Within RPA+rSE@PBEsol//r2SCAN+rVV10, AlMe3/Si(111):Cl with one Cl on every top Si atom (adsorbed without dissociation, 0.87/nm²) (remark: not checked against measurements; counts from the monomer, though the vapour can be largely dimers; at best metastable, as a reacted form is lower in r2SCAN+rVV10) is found to have an adsorption energy E_ads (negative = exothermic) of -0.37 eV.